Computed values

- tetragonal CS₃Y₄ (I4/mmm, No. 139), P-for-S substitution (site 1 of 2), sublattice concentration 1/12: hybrid DFT (HSE06) (remark: doubtful: it includes the strain energy of another functional's geometry) substitution energy 0.85 eV
- orthorhombic C₅Y₄ (Pbam, No. 55), Si-for-C substitution (site 3 of 3), sublattice concentration 1/20: PET-OMAD-S (machine-learned potential) substitution energy 1.76 eV
- monoclinic Co₂CuGe₂ (P2/c, No. 13), In-for-Ge substitution (9-fold site), sublattice concentration 1/12: DFT (PBEsol) (remark: doubtful: it relaxed to a cell whose proportions differ from the given one's by over 8%) substitution energy 0.74 eV
- B2 AlIr, Zn-for-Ir substitution, sublattice concentration 1/16: DFT (PBEsol) substitution energy 1.84 eV